First-principles data

GGA-PBEsol predicts that a neutral Si interstitial in HfSi3O8 (space group C2) (24-atom cell) has a maximum atomic displacement in the host lattice of 1.082 angstrom.

GGA-PBE predicts that a neutral interstitial Li atom (Liᵢ) in galena (lead sulfide) (space group Fm3̄m, No. 225) (32 atoms per supercell) has a maximum atomic displacement in the host lattice of 0.323 angstrom.

GGA-PBE predicts that the neutral Ge self-interstitial (Geᵢ) in hexagonal BaSrZn₂Ge₂ (space group P6̄m2, No. 187) (24 atoms per supercell) has a maximum atomic displacement in the host lattice of 1.519 angstrom.

PBE+D3(BJ) gives a neutral interstitial H atom (Hᵢ) in trigonal Mo₄S₇Se (space group P3m1, No. 156) (48 atoms per supercell) a maximum atomic displacement in the host lattice of 0.076 angstrom.

GGA-PBEsol predicts that a neutral interstitial C atom (Cᵢ) in trigonal HfZrTiN₃ (space group P3m1, No. 156) (24 atoms per supercell) has a maximum atomic displacement in the host lattice of 1.282 angstrom.

GGA-PBE gives a neutral interstitial Cu atom (Cuᵢ) in orthorhombic HfZr₃O₈ (space group Pmm2, No. 25) (24 atoms per supercell) a maximum atomic displacement in the host lattice of 0.275 angstrom.

GGA-PBEsol predicts that a neutral interstitial N atom (Nᵢ) in AlB2-type niobium diboride (space group P6/mmm, No. 191) (24 atoms per supercell) has a maximum atomic displacement in the host lattice of 0.305 angstrom.

GGA-PBE gives a neutral Ga interstitial in CuPt-ordered Ga2AsSb (space group R3m) (28-atom cell) a maximum atomic displacement in the host lattice of 0.164 angstrom.

GGA-PBEsol predicts that a neutral interstitial Cu atom (Cuᵢ) in trigonal Ga₂AlP₃ (space group P3m1, No. 156) (24 atoms per supercell) has a maximum atomic displacement in the host lattice of 0.089 angstrom.

GGA-PBEsol gives a neutral B vacancy in TaB (space group Cmcm) (28-atom cell) a maximum atomic displacement in the host lattice of 0.056 angstrom.

GGA-PBE predicts that a neutral interstitial H atom (Hᵢ) in tetragonal InGaY₂N₄ (space group P4̄2m, No. 111) (32 atoms per supercell) has a maximum atomic displacement in the host lattice of 0.233 angstrom.

GGA-PBEsol predicts that a neutral interstitial Cu atom (Cuᵢ) in triclinic Ga₇P₄As₂Sb (space group P1, No. 1) (28 atoms per supercell) has a maximum atomic displacement in the host lattice of 0.136 angstrom.

PBE+D3(BJ) gives a neutral interstitial H atom (Hᵢ) in trigonal hafnium diselenide (space group P3̄m1, No. 164) (-1.5% biaxial strain in the (0001) plane, 27-atom supercell) a maximum atomic displacement in the host lattice of 0.170 angstrom.

GGA-PBE predicts that a neutral F interstitial in Ge7Si (space group P3m1) (32-atom cell) has a maximum atomic displacement in the host lattice of 0.015 angstrom.

GGA-PBEsol predicts that the neutral Ga self-interstitial (Gaᵢ) in CuAu-I ordered InGaAs₂ (32 atoms per supercell) has a maximum atomic displacement in the host lattice of 0.091 angstrom.

GGA-PBE predicts that a neutral O interstitial in B2AsSb (space group P-4m2) (32-atom cell) has a maximum atomic displacement in the host lattice of 0.483 angstrom.

GGA-PBEsol gives a neutral Ge antisite on the C site (GeC) in trigonal SnSi₂CGe₂ (space group P3m1, No. 156) (24 atoms per supercell) a maximum atomic displacement in the host lattice of 0.447 angstrom.

GGA-PBEsol gives a neutral Si monovacancy (VSi) (site 6 of 6) in monoclinic GeC₃Si₆ (space group Cm, No. 8) (30 atoms per supercell) a maximum atomic displacement in the host lattice of 0.417 angstrom.

GGA-PBEsol gives a neutral interstitial H atom (Hᵢ) in monoclinic SnGe₄SiN₈ (space group Pm, No. 6) (28 atoms per supercell) a maximum atomic displacement in the host lattice of 0.840 angstrom.

r²SCAN predicts that a neutral H interstitial in NaReO4 (space group C2/c) (24-atom cell) has a maximum atomic displacement in the host lattice of 0.275 angstrom.

r²SCAN+D3(BJ) gives a neutral interstitial Cu atom (Cuᵢ) in trigonal Ga₈Se₅S₃ (space group P3m1, No. 156) (48 atoms per supercell) a maximum atomic displacement in the host lattice of 0.235 angstrom.

GGA-PBEsol predicts that a neutral O interstitial in MgCdZn2O4 (space group P3m1) (32-atom cell) has a maximum atomic displacement in the host lattice of 0.999 angstrom.

GGA-PBEsol gives a neutral interstitial C atom (Cᵢ) in orthorhombic platinum silicide (32 atoms per supercell) a maximum atomic displacement in the host lattice of 0.375 angstrom.

GGA-PBE gives a neutral interstitial Li atom (Liᵢ) in wurtzite cadmium sulfide (36 atoms per supercell) a maximum atomic displacement in the host lattice of 0.126 angstrom.